First-principles data

According to DFT (PBEsol), orthorhombic W3Mo intermetallic (Cmcm, orthorhombic) has a ρ(300 K) of 5.4 μΩ-cm.

According to DFT (r2SCAN), Rh3Zn (Pm-3m) has a ρ(300 K) of 19.5 μΩ-cm.

At the DFT (PBEsol) level, orthorhombic ScMgAl intermetallic (Imma, orthorhombic) shows a ρ(300 K) of 25.4 μΩ-cm.

At the DFT (PBEsol) level, hexagonal Zr4CdSiC2 (P-6m2, hexagonal) (in the unit cell of Zr4InSiC2) shows a ρ(300 K) of 50.3 μΩ-cm.

At the DFT (PBEsol) level, orthorhombic Cu3Ni intermetallic (Pmm2, orthorhombic) (in the unit cell of Cu3Al) shows a ρ(300 K) of 4.6 μΩ-cm. In the lab, unstrained Cu0.75Ni0.25 (alloy, Fm-3m) shows a resistivity of 30.6 μΩ cm (polycrystal, 293 K, annealed, nominal composition).

At the DFT (r2SCAN) level, orthorhombic Nb4TiN5 (niobium titanium nitride) (Amm2, orthorhombic) shows a ρ(300 K) of 33.6 μΩ-cm.

According to DFT (PBEsol), Ru2PtNi (Cmmm) (+2.4% biaxial strain in the (100) plane, other dimensions held) has a ρ(300 K) of 18.1 μΩ-cm.

According to DFT (PBEsol), SrAl (P63/mmc) has a ρ(300 K) of 38.6 μΩ-cm.

According to DFT (r2SCAN), tetragonal SrAuCuGe2 (strontium gold copper germanide) (I-4m2, tetragonal) has a ρ(300 K) of 17.3 μΩ-cm.

At the DFT (r2SCAN) level, ZrWN (Imma) shows a ρ(300 K) of 28.6 μΩ-cm.

At the DFT (r2SCAN) level, orthorhombic CaNiGa2 intermetallic (Cmcm, orthorhombic) (in the unit cell of CaZnGa2) shows a ρ(300 K) of 30.6 μΩ-cm.

At the DFT (r2SCAN) level, tetragonal LaIrGe (lanthanum iridium germanide) (I4_1md, tetragonal) shows a ρ(300 K) of 82.4 μΩ-cm.

At the DFT (r2SCAN) level, Zr2NbVN4 (Pmm2) shows a ρ(300 K) of 52.7 μΩ-cm.

According to DFT (PBEsol), RuRhP (F-43m) has a ρ(300 K) of 11.2 μΩ-cm.

According to DFT (r2SCAN), orthorhombic CaLaSi2 (calcium lanthanum silicide) (Cmcm, orthorhombic) has a ρ(300 K) of 49.3 μΩ-cm.

According to DFT (PBEsol), tetragonal CaIr2BP (I4mm, tetragonal) has a ρ(300 K) of 29.4 μΩ-cm.